[LAK on r2SCAN geometries] ZnSe (F-43m) with In on 3.12% of the Zn sites (6.9×10²⁰ cm⁻³), periodic array of neutral dopants, at the undoped r2SCAN lattice, no spin-orbit coupling (remark: not checked against measurements; its carriers are neither clearly free nor bound): mean energy of the minority-spin In s level in the conduction band (above the valence band edge) = 3.14 eV, bottom of the minority-spin In s level in the conduction band (above the valence band edge) = 3.01 eV, top of the minority-spin In s level in the conduction band (above the valence band edge) = 3.22 eV, filling of the minority-spin In s level in the conduction band = 0.0 %, share on In of the minority-spin In s level in the conduction band = 37 %